Computed values

[DFT-HSE06] MoSi2N4 in P63/mmc: calculated lowest direct bandgap = 2.59 eV